Task: estimate the r²SCAN result for the FrRbO<sub>4</sub>(010) surface (C2/m, monoclinic) (8.5 Å film).
Answer: work function 3.7 eV